Compound	Case	Functional	Remark	In 3d XPS binding energy shift vs. the mean over In atoms in the defect-free film [eV]
amorphous InGaZnO4 of low density (5.53 g/cm³)	In atom (with a share of the trapped electrons; neighbours O at 2.22, 2.31, 2.36 and 2.43 Å; nearest metal Zn at 2.96 Å; 2.47 Å from the defect) at interstitial H (charge -1; as a hydroxyl; nearest metals Zn at 2.4 Å, In at 2.5 Å, In at 2.5 Å, In at 2.6 Å and Ga at 2.9 Å)	LAK ΔSCF on r2SCAN geometries	not checked against measurements; a learned potential made the glass; it may ionize in a larger cell; metals trap two of the electrons, and in HSE06 such forms are almost never as stable as charge +1; without the cell's charged background, about 0.2 eV higher per unit of positive charge	-0.86